DFT results

- AuAg2Y3Te6 (P31m), temperature: 900, bands: hse06, carriers: holes, doping: 19: AMSET without the carriers' screening of phonons (r2SCAN's bands fitted to HSE06's, with spin-orbit coupling) Seebeck coefficient with 10¹⁹ holes per cm³ at 900 K by AMSET 415 μV/K, peak power factor with holes at 900 K by AMSET 14.2 μW/(cm K²), peak power factor with holes at 900 K by AMSET along the best axis 14.8 μW/(cm K²), ratio of the best axis's peak power factor with holes at 900 K by AMSET to the worst axis's at that doping 1.1, peak figure of merit with holes at 900 K for an assumed lattice 0.74
- AlSi3C3N (P3m1): DFT-r2SCAN shear modulus 176 GPa, Young's modulus 419 GPa
- CuAl4Sb3Te2 (I-4m2): DFT-r2SCAN volume 28.6 Å³/atom
- Ni3DyCaP3O (P4/nmm): DFT-r2SCAN shear modulus 62 GPa, Young's modulus 157 GPa
- Ta2Ba2O7 (Cmcm): DFT-HSE06 free path beyond which half of the heat is carried at 300 K by the Boltzmann equation in HSE06 6.5 nm, mean lattice thermal conductivity with one isotope of each element at 300 K by the Boltzmann equation in HSE06 3.37 W/(m K), share of the heat-carrying phonons' scattering that is by four-phonon collisions at 300 K by the Boltzmann equation in HSE06 7.8 %
- HfPbO3 (R-3): DFT-r2SCAN shear modulus 23 GPa, Young's modulus 58 GPa
- CaIrGa4 (Pmma): r2SCAN with the coupling to phonons Sommerfeld coefficient γ in r2SCAN 4.13 mJ/(mol K²)
- Sr2C12HF (P-6m2): DFT-r2SCAN density 3.28 g/cm³, energy above competing phases 13 meV/atom, cohesive energy 6.62 eV/atom, states at Fermi level 0.18 per eV per atom
- BiLuO2 (R-3m): Ziman's formula (on r2SCAN's electron-phonon coupling, with PBEsol's spin-orbit correction) rise of the phonon-limited resistivity with temperature at 300 K in r2SCAN, with any correction for spin-orbit coupling 0.341 % per K
- GaCd2KTe4 (I-42m): HSE06+D3 calculated least direct gap 0.70 eV, calculated band gap with spin-orbit coupling 0.54 eV, density 5.43 g/cm³, energy above competing phases 102 meV/atom
- NiPbNa2O4 (P2/m): r2SCAN+U shear modulus 64 GPa, Young's modulus 158 GPa
- W3V2O14 (Pmmn): r2SCAN+U density 5.76 g/cm³, energy above competing phases 20 meV/atom
- Be2ZnO3 (Imm2): DFT-r2SCAN volume 8.2 Å³/atom
- Zn2CdAs2 (P42/nmc), temperature: 300: Boltzmann equation in PET-MAD, on a structure that the potential relaxed and DFT didn't mean width of the phonons, as a share of their frequency, at 300 K by the Boltzmann equation in a learned potential 17.58 %
- RhV3N (Pm-3m): DFT-r2SCAN net magnetic moment 0.00 μB/atom
- NbMgN2 (I41/amd): DFT-r2SCAN density 5.89 g/cm³, energy above competing phases 61 meV/atom, cohesive energy 5.68 eV/atom, states at Fermi level 0.22 per eV per atom